First-principles data

tetragonal Ni1 Ru2 Y3 in P4/mmm, #123 (+2% biaxial strain in the (110) plane) was studied in LAK, where its electronic density of states near the Fermi level (within about 0.2 eV) equals 0.435 states/eV per atom.
Within v2-sregTM, BaRuNiAs2 in I-4m2 is found to have an electronic density of states near the Fermi level (within about 0.2 eV) of 0.836 states/eV per atom.